First-principles data

[LAK] interstitial O in a stack of monoclinic HfO2(010) between W(110) electrodes with 5.6 more O per nm², 3.5 Å inside the electrode from interface 1, 9.4×10¹³ per cm² (remark: one site in one model): oxygen Bader charge = -1.36 e
[a mean-field microkinetic model on r2SCAN+rVV10//rev-vdW-DF2 (worse than guessing on published processes)] Rh thermal ALD on Rh(111) with Rh(acac)(CO)2 as the precursor and Zn(C2H5)2 as the co-reactant, doses: 10 Pa for 2 s then 100 Pa for 10 s, with 5 s purges, acac: acetylacetonate (remark: this model missed its lab check; the model has no sink for the precursor's carbon, so any that stays limits growth; saturation is unsure, as dense layers rebuild the surface; the slab's lower magnetic state isn't used; no growth of Rh, with solid C favoured; that may be false, as this functional puts deposition too far uphill): net per-cycle Rh growth at 100 °C = 0.00 atoms/nm²
[optB88-vdW//rev-vdW-DF2] Ir(CH2CHCH2)3 adsorbed on Ir(111) already carrying 3.7 CH3C adsorbates per square nanometre, 1.61 nm² cell (remark: the same calculation in rev-vdW-DF2 missed its lab check on clean surfaces): adsorption energy E_ads (negative = bound) = -0.90 eV
[r2SCAN+rVV10] initially bare Si0.5Ge0.5(100), with buckled dimers (p(2×2)), after adsorbing 16.3 F per nm², removal of one surface atom as SiF4(g), 1.23 nm² cell (remark: not checked against measurements; a rebuilt layer, which a real surface needn't reach; an upper bound; one random arrangement of the alloy): lowest removal energy found among the sites, with any ligands supplied by the surface = 1.08 eV
[scalar-relativistic PBE0] neutral Al atom interacting with a neutral Rh atom in vacuum, lowest electronic state found, spin-unrestricted (remark: unlike r2SCAN's): number of unpaired electrons (nα − nβ) at r = 0.45 Å = 0.00, number of unpaired electrons (nα − nβ) at r = 1 Å = 0.00
[a collision-limit estimate on ωB97M(2)//PBE0-D3(BJ)] gas-phase reaction ZnClI → ZnCl + I (remark: not checked against measurements): log₁₀ of the upper-bound high-pressure-limit rate coefficient in s⁻¹ at 200 °C = -18.7, log₁₀ of the upper-bound high-pressure-limit rate coefficient in s⁻¹ at 300 °C = -12.6, log₁₀ of the upper-bound high-pressure-limit rate coefficient in s⁻¹ at 400 °C = -8.2
[r2SCAN + Landauer transport] the (312) twin boundary in θ-CuAl2 (remark: this method missed its lab check on pure metals' clean boundaries; may include another fault beside the boundary): RA product = 0.769 fΩ m², mean electron reflectivity = 42.5 %, Landauer conductance per unit cross-sectional area = 0.5518 ×10¹⁵ S/m²
[ωB97M-V//ωB97X-D3(BJ)] gas-phase dissociation S(OH)(OEt)⁺ → S(OH) + OEt⁺ (rearranged) (remark: not checked against measurements): reaction energy for dissociation at 0 K = 0.75 eV
[r2SCAN+rVV10 with HSE06 band edges + a hydrogenic model with r2SCAN's band mass] zinc-blende InP (F-43m), I on P's site: (2+/1+) defect level above the top of the valence band = 1.38 eV, (2+/1+) defect level below the bottom of the conduction band = 0.03 eV, (1+/0) defect level above the top of the valence band = 1.41 eV, (1+/0) defect level below the bottom of the conduction band = 0.01 eV
[ωB97M-V/SMD//B3LYP-D4] aqueous oxidation of the Ge-Ge bond of Ge(SiH3)2(OH)-GeH3 (a cluster model of SiGe) by HO2⁻, 3 further explicit waters, etchant at 1 mol/L, an alternative to the lowest path found, multistep oxidation (remark: this method missed its lab check; ωB97M-V's barriers for Ge and SiGe are far above those from measured etch rates): Gibbs energy of activation at 25 °C taken as the largest increase from the reactants or any preceding minimum = 84.2 kJ/mol
[r2SCAN with a full core hole] am-InGaZnO4, O atom (neighbours Ga at 1.97 Å (which has 4 O), Zn at 2.03 Å (5 O), In at 2.09 Å (5 O), In at 2.33 Å (4 O); 2.39 Å from the defect) at an O vacancy (charge 0; the missing O was bonded to 1 In, 2 Ga and 1 Zn; nearest metals In at 1.6 Å, Zn at 2.0 Å, Ga at 2.3 Å, Ga at 2.5 Å and Ga at 2.8 Å), 1 eV broadening, energy scale calibrated to ZnO's measured peak (remark: not checked against measurements; a learned potential made the glass): O K-edge XANES peak height (absolute cross section, peak 1 of 3) = 1.18 Mb, absolute height of the 2nd of 3 peaks in the oxygen K-edge absorption spectrum = 0.56 Mb, absolute height of the 3rd of 3 oxygen K-edge absorption peaks = 0.63 Mb
[r2SCAN+rVV10 with HSE06 band edges] ZnTe (F-43m), O on Te's site, in the growth that favours it most, with chemical potentials relative to the elements of -2.27 eV for O and 0 eV for Te (remark: not checked against measurements): charge-state 0 formation energy (EF at the VB maximum) = 1.84 eV, charge-state -1 formation energy (EF at the VB maximum) = 3.57 eV, charge-state -2 formation energy (EF at the VB maximum) = 5.38 eV, E_form (EF at midgap) = 1.84 eV
[DFT-HSE06] wurtzite-type AlN with scandium substituted on 4.17% of the cation sites, stress-free, one quasi-random Al46Sc2N48 cell (remark: the same calculation in r2SCAN+rVV10 missed its lab check): thickness coupling coefficient kt² = 8.1 %
[HISS] V_O with 2 added F near the a-SiO2/a-InGaZnO4 interface, 5.6 Å into the amorphous SiO2 from interface 1 (remark: one site in one model; not checked against measurements): binding energy of 2 F relative to free atoms (positive = bound), in charge state +1 before and after = 7.97 eV, binding energy of 2 F relative to free atoms (positive = bound), in charge state 0 before and after = 10.41 eV, E_bind(2 F) referenced to free atoms, positive for binding, at EF = midgap of a-InGaZnO4 = 5.77 eV, energy required to remove 2 F as free atoms, with EF at the CBM of amorphous InGaZnO4 = 9.11 eV
[r2SCAN ΔSCF on r2SCAN+rVV10 geometries] α-cristobalite SiO2(101) surface with 4.9 single silanol groups per nm², O atom (in Cl3MoO; bonded to Mo) of the adsorbed product of the step O-H* + MoOCl4 → O-MoOCl3* + HCl, coverage 0.61 per nm² (remark: not checked against measurements; the product may have lower forms): O 1s BE shift, initial-state part (reference: O bonded to Mo in gas-phase MoOCl4) = 0.04 eV
[DD-RSH-CAM] zinc-blende AlAs (F-43m), Ca on Al's site: distance between Ca and its nearest neighbor As in the +1 charge state = 2.83 Å, Ca off-site displacement, q = +1 = 1.05 Å, distance between Ca and its nearest neighbor As in the 0 charge state = 2.73 Å, Ca off-site displacement, q = 0 = 0.63 Å, distance between Ca and its nearest neighbor As in the -1 charge state = 2.68 Å, Ca off-site displacement, q = -1 = 0.14 Å